Calculated properties

DFT-r2SCAN predicts that LaPt2 (Cmcm, orthorhombic) has a modulus of rigidity (G) of 35.9 GPa, an elastic modulus of 98.7 GPa, a Poisson ratio (ν) of 0.37, a theoretical density of 13.8 g/cm3, a bulk modulus B of 131 GPa and a universal anisotropic index of 1.3. DFT-r2SCAN predicts that Mn2Pd6B (P4/mmm, tetragonal) has a real part ε_1 of the complex permittivity for 633 nm light of -8.2 and an imaginary part of the dielectric function at 633 nm of 29. DFT-r2SCAN predicts that C16H17NO (P21) has a r²SCAN bandgap excluding SOC of 4.04 eV. r2SCAN+rVV10 gives Rb2Tm2NpS6 (C2/m, monoclinic) a minimum neptunium–sulfur bond distance d_min of 2.70 angstrom, a minimum thulium–sulfur bond distance d_min of 2.70 angstrom and a minimum rubidium–sulfur bond distance d_min of 3.32 angstrom. r2SCAN+U gives V4OF11 (P1, triclinic) a modulus of rigidity (G) of 40.4 GPa, an elastic modulus of 84.4 GPa, a Poisson ratio (ν) of 0.04, a theoretical density of 3.58 g/cm3, a bulk modulus B of 25.3 GPa and a universal anisotropic index of 3.6. DFT-r2SCAN predicts that Fe2CoCuN (P4/mmm) has a maximum ρλ over the transport axes of 15.4 ×10⁻¹⁶ Ω m² and a spin polarisation of the current of 5 %. r2SCAN+rVV10 gives BiAuTe2 (R-3m, rhombohedral) a minimum gold–tellurium bond distance d_min of 2.55 angstrom and a minimum bismuth–tellurium bond distance d_min of 3.13 angstrom. r2SCAN+rVV10 gives GdIrCl6 (C2) an atomic volume of 25.2 A^3/atom. r2SCAN shifted to the HSE06 gap+SOC gives elpasolite Cs2KBiF6 an energy at which direct absorption first reaches 10 per micrometre of 5.43 eV, a direct contribution to the absorption coefficient at 589 nm of 0.00 per μm and an ideal solar cell efficiency η (thickness L = 0.5 μm, direct absorption) of 0.0 %. DFT-r2SCAN gives La3Au4Si2 (C2/m, monoclinic) a maximum ρλ over the transport axes of 50.2 ×10⁻¹⁶ Ω m². DFT-r2SCAN gives VZn (Cmme, orthorhombic) a bulk modulus B of 145 GPa. r2SCAN+rVV10 shifted to the HSE06 gap gives (C4H6O2N2)(C4H4O4) (P-1, triclinic) an energy at which direct absorption first reaches 1 per micrometre of 4.34 eV, a theoretical onset energy in excess of the band gap E_g of 0.39 eV, an energy at which direct absorption first reaches 10 per micrometre of 5.25 eV, a direct contribution to the absorption coefficient at 589 nm of 0.00 per μm and an ideal solar cell efficiency η (thickness L = 0.5 μm, direct absorption) of 0.0 %.